Computed values

At the r2SCAN level, Bi1 O3 V1 (R3m, rhombohedral) shows a net spin moment of 0.4 μB/atom.
According to r2SCAN, Fe1 Ru1 (Pm-3m, cubic) ((001) in-plane biaxial strain of -1%) has a net spin moment of 0.0 μB/atom.
According to PBE, Co1 Hf1 Ni1 Si2 (I-4m2, tetragonal) has a net spin moment of 0.1 μB/atom.
At the PBE+U level, manganic oxide (Mn2O3) (Ia-3, cubic) (+1.5% strain applied along the [001] axis) shows a net spin moment of 1.6 μB/atom.
At the LDA level, Co2SiO4 (Fd-3m) (-1.5% biaxial strain in the (001) plane) shows a net spin moment of 0.9 μB/atom.
At the PBEsol level, Au1 Gd2 Sn4 (P-4m2, tetragonal) (+2.4% strain applied along the [100] axis) shows a net spin moment of 2.0 μB/atom.
According to r2SCAN, CsCl-type HgMn (Pm-3m, cubic) (+1% strain applied along the [001] axis) has a net spin moment of 0.0 μB/atom.
According to PBEsol, C2 In1 Mg1 Mn6 (Fm-3m, cubic) (ferromagnetic) has a net spin moment of 1.0 μB/atom.